Crystal  Case  Functional  Remark  Result
an isolated pair of neutral N and Cs atoms  lowest electronic state found, positive if the Cs end is positive  scalar-relativistic r²SCAN  -  dipole moment with the atoms 1.8 Å apart 5.61 D; dipole moment with the atoms 2 Å apart 5.05 D; dipole moment with the atoms 2.2 Å apart 6.27 D
2H-AlN  Ga dopant on an Al site, charge state 0, defect concentration 1×10²⁰ cm⁻³, orientational average  HSE06 (partly with r²SCAN force constants) + T-matrix and Boltzmann transport  the same calculation in r2SCAN missed its lab check  lattice thermal conductivity reduction at 300 K 46 %; defect-induced thermal resistivity at 300 K 2.5 m K/kW